r2SCAN meta-GGA gives Sr3In4Ga2 in C2/m a volume of 28.8 Å³ per atom.
r2SCAN meta-GGA gives Y2Mg3Ag in Pmm2 a volume of 24.9 Å³ per atom.